Simulation summary

A surface Ru atom (bonded to 6 Al and 4 Ru, and to O of the adsorbate; 0.1 Å above the adsorbate-free surface's top heavy atom) beside intact adsorbed H2O on clean RuAl(110) (coverage 1.00 per nm²) was studied in PBEsol ΔSCF on r2SCAN+rVV10 geometries (remark: its lab check passed, but had no case like this), where its Ru 3d5/2 binding energy shift relative to the substrate peak equals 0.11 eV.